Computed values

* an O vacancy with added H near the interface of amorphous Al2O3 on bixbyite In2O3(001), 0.0 Å into the bixbyite In2O3 from interface 1: HSE06 (remark: one site in one model; the passivant doesn't stay bonded at the defect; a nearby site is lower; a lower state of another sort isn't counted; this method missed its lab check) position of the +3/+1 defect level above the bixbyite In<sub>2</sub>O<sub>3</sub> valence band maximum 2.00 eV